Simulation summary

DFT (PBEsol) predicts that Cs$_4$MnAs$_2$Cl$_{12}$ (R-3m) (+1.5% [1-100] uniaxial strain, lateral dimensions fixed) has a mean distance to the nearest neighbour of 2.647 Å, a shortest distance from Cl to its first shell of neighbours of 2.333 Å and a longest distance from Cl to its first shell of neighbours of 2.747 Å.
DFT (PBEsol) predicts that Ba$_2$CdHgSe$_4$ (Pmn2$_1$) (at the lattice parameters of Ba$_2$CdHgS$_4$) has a mean distance to the nearest neighbour of 2.711 Å and a mean distance from the Se site to its first shell of neighbours of 2.592 Å.
r2SCAN meta-GGA gives a sheet of GaS a mean distance to the nearest neighbour of 2.333 Å, a height between the outermost atoms of 4.585 Å, a lattice constant a of 3.588 Å and a mean distance from the S site to its 3 nearest neighbours of 2.333 Å.
DFT (PBEsol) gives Ca$_2$ZrTiO$_6$ (P4/mmm) (at the lattice parameters of Sr$_2$ZrTiO$_6$) a mean distance to the nearest neighbour of 2.121 Å and a mean distance from the Ca site to its 12 nearest neighbours of 2.844 Å.
DFT (PBEsol) predicts that EuGaO3 (C2/m) (+1.6% uniaxial strain along [100], other dimensions held) has a mean distance to the nearest neighbour of 1.986 Å, a shortest distance from Eu to its first shell of neighbours of 2.336 Å and a longest distance from Eu to its first shell of neighbours of 2.427 Å.
DFT (PBEsol) gives NaYZr$_2$O$_6$ (Pmm2) (at the lattice parameters of NaLaZr$_2$O$_6$) a mean distance to the nearest neighbour of 2.097 Å and a mean distance from the Y site to its 8 nearest neighbours of 2.543 Å.
DFT (PBEsol) predicts that Co3PtSi4 (R3) (+2.4% shear strain between [0001] and [1-100]) has a mean distance to the nearest neighbour of 2.340 Å, a shortest distance from Pt to its first shell of neighbours of 2.406 Å and a longest distance from Pt to its first shell of neighbours of 2.808 Å.
DFT (PBEsol) predicts that Pb$_2$TiNbO$_6$ (P4/mmm) (+4.5% shear, axes [100] and [001]) has a mean distance to the nearest neighbour of 2.123 Å, a shortest distance from Nb to its first shell of neighbours of 1.991 Å and a longest distance from Nb to its first shell of neighbours of 2.004 Å.